First-principles data

dipolar dissociation (DD) channel e⁻ + TaI2 → I⁻ + [TaI]⁺ + e⁻ (gas phase) by r²SCAN-D4//ωB97X-D3(BJ) (remark: not checked against measurements; a ground state's spin is unsure) => thermochemical reaction threshold ΔE(0 K) 7.89 eV
TaH3⁻ + H dissociation channel of electron attachment to an isolated TaH4 molecule by CCSD(T)//ωB97X-D3(BJ) (remark: not checked against measurements) => thermochemical reaction threshold ΔE(0 K) 2.14 eV
gas-phase negative ion formation via e⁻ + ClO3F → ClO2F + O⁻ by CCSD(T)//ωB97X-D3(BJ) (remark: not checked against measurements) => thermochemical reaction threshold ΔE(0 K) 0.72 eV
the gas-phase dissociative ionization e⁻ + IrCp(CO)(N2) → Ir(CO)(N2)⁺ + Cp + 2 e⁻ by B2GP-PLYP-D3(BJ)//ωB97X-D3(BJ) (remark: not checked against measurements) => thermochemical reaction threshold ΔE(0 K) 12.20 eV
the gas-phase dissociative electron attachment e⁻ + Mg(SH)2 → Mg(SH)⁻ + SH by PBE0-D3(BJ)//ωB97X-D3(BJ) (remark: not checked against measurements) => thermochemical reaction threshold ΔE(0 K) 2.08 eV
gas-phase negative ion formation via e⁻ + BF2(OH) → BF(OH) + F⁻ by PBE0-D3(BJ)//ωB97X-D3(BJ) (remark: not checked against measurements) => thermochemical reaction threshold ΔE(0 K) 3.84 eV
gas-phase reaction e + Re(OH)3 → OH⁺ + Re(OH)2 + 2e by B2GP-PLYP-D3(BJ)//ωB97X-D3(BJ) (remark: not checked against measurements; includes a large, rough spin-orbit shift; a ground state's spin is unsure) => thermochemical reaction threshold ΔE(0 K) 17.06 eV
the gas-phase dissociative electron attachment e⁻ + NiCl(OH) → NiCl⁻ + OH by B2GP-PLYP-D3(BJ)//ωB97X-D3(BJ) (remark: not checked against measurements; a ground state's spin is unsure) => thermochemical reaction threshold ΔE(0 K) 2.56 eV